Computed values

Task: estimate the linear response in r2SCAN result for orthorhombic YSn<sub>2</sub> in Cmcm, no. 63.
Answer: dimensionless e-ph coupling constant 0.43

Q: What does isotropic Eliashberg theory in PBEsol give for Ac2Cu in P-3m1?
A: The isotropic Eliashberg T<sub>c</sub> is 3.3 K.

Task: estimate the r2SCAN+rVV10 result for hexagonal BaCa<sub>3</sub>OCl<sub>6</sub> in P6<sub>3</sub>mc, no. 186.
Answer: calculated band-gap energy 5.53 eV

Q: What does r2SCAN with spin-orbit coupling give for rhombohedral ScTlPo<sub>2</sub> in R-3m, no. 166?
A: The E<sub>inv</sub> (r2SCAN, negative for inverted bands) is -0.03 eV.

Task: estimate the GGA-PBEsol result for Ca2PdPt in Fm-3m.
Answer: magnetic moment 0.00 μ_B/atom

Q: What does r²SCAN give for Ra2Rh5B4 in Fmmm?
A: The crystal density is 9.79 g/cm3, the energy above the convex hull of competing phases is 43 meV/atom, the cohesive energy is 5.40 eV atom⁻¹ and the D(E<sub>F</sub>) is 0.44 per eV per atom.

Q: What does r²SCAN give for V2TcOs in Fm-3m?
A: The average volume per atom is 13.6 Å³/atom.

Q: What does r²SCAN give for tetragonal sodium tetrafluorobromate in I4/mcm, no. 140?
A: The crystal density is 3.50 g/cm3, the energy above the convex hull of competing phases is -80 meV/atom and the cohesive energy is 2.66 eV atom⁻¹.